{"formula": "bare zinc-blende ZnS(110)", "case": "recoil ejection of Zn from the surface, kick along the outward normal to the Zn atom, which has 3 Zn-S bonds to the surface and lies 0.56 Å below the highest atom, 1.22 nm² cell at 0 K, one trajectory after a recoil of 7.413 eV", "xc": "r2SCAN molecular dynamics", "pull-back force on Zn at 12.76 fs [eV/Å]": 1.55, "pull-back force on Zn at 23.02 fs [eV/Å]": 2.15, "pull-back force on Zn at 36.45 fs [eV/Å]": 2.71, "pull-back force on Zn at 49.23 fs [eV/Å]": 2.84, "pull-back force on Zn at 67.81 fs [eV/Å]": 2.71, "pull-back force on Zn at 91.54 fs [eV/Å]": 1.50}